Simulation summary

| Formula | Space group | Theory | Calculated smallest valence-to-conduction band separation at the same k-point [eV] |
|---|---|---|---|
| monoclinic NaMnVO4 | C2/c | r2SCAN+U | 2.80 |
| HgAl2Se4 | Fd-3m | HSE06 | 1.46 |